First-principles data

| Compound | Space group | Case | Functional | Remark | Principal ²⁷Al hyperfine value (smallest in size) [MHz] | Principal ²⁷Al hyperfine value (middle in size) [MHz] | Principal ²⁷Al hyperfine value (largest in size) [MHz] |
|---|---|---|---|---|---|---|---|
| w-AlN | - | S–vacancy complex (S(N)–V(Al)), charge -1, spin 1/2, about C1 symmetry, nucleus: Al with 4 N at 1.87 to 1.89 Å, 1.89 Å from the atom with the most spin | hybrid DFT (HSE06) | the isotropic part lacks core polarization | -23.3 | -26.8 | -27.2 |
| alpha-Al2O3 | R-3c | Ca on Al's site next to Ca on Al's site, charge -1, spin 1/2, about C1 symmetry, nucleus: Al with 6 O at 1.84 to 1.99 Å, 1.85 Å from the atom with the most spin | hybrid DFT (HSE06) | the isotropic part lacks core polarization | -10.1 | -13.0 | -13.3 |